{"formula": "WC-type molybdenum mononitride", "case": "La substitutional on Mo, La doping level: 12.5%", "xc": "DFT-PBEsol", "electronic density of states near the Fermi level (within about 0.4 eV) [states/eV per atom]": 0.469}